Calculations on the protolytic elimination of HCl from In(CH3O)2Cl + CH3OH to form In(CH3O)3 in the gas phase with ωB97X-D3(BJ) yield a reacting In-Cl bond length in reactant 1 of 2.32 Å, an In–Cl Mayer bond order in the first reactant (reacting bond) of 0.99, a q_Hirshfeld(In) in the first reactant of 0.78 e, a separation between the H and O atoms of the second reactant's reacting bond of 0.96 Å and a second-reactant Mayer bond order for the H–O bond that undergoes reaction of 0.98.